Within DFT (PBE), Ba$_2$ScTaO$_6$ [P4/mmm] (-3.6% biaxial strain in the (001) plane, other dimensions held) (remark: doubtful) is found to have a mean electronic relative permittivity of 5.093 and a long-wavelength refractive index (mean over directions) of 2.257.
NaBiS$_2$ (sodium bismuth sulfide) [R-3m] (at 4.5 GPa) was studied in r²SCAN+D3(BJ)-ATM, where its mean electronic relative permittivity equals 7.892.
AlSb [F-43m] (+1% biaxial strain in the (111) plane) was studied in DFT (PBEsol) (remark: doubtful), where its mean electronic relative permittivity equals 12.19 and its long-wavelength refractive index (mean over directions) equals 3.491. In the lab, unstrained AlSb (F-43m) shows an electronic permittivity of 10 (300 K) and a refractive index of 3.2 (optical region).
SnGe$_2$N$_4$ [Imma] was studied in DFT (PBEsol) (remark: doubtful), where its mean electronic relative permittivity equals 7.550 and its long-wavelength refractive index (mean over directions) equals 2.748.